First-principles data

According to r2SCAN, harmonic, trigonal Ba₂GaSn₃ (space group P3m1, #156) (element: Ga) has a one-dimensional root-mean-square displacement of gallium at 298 K from r2SCAN of 0.149 angstrom.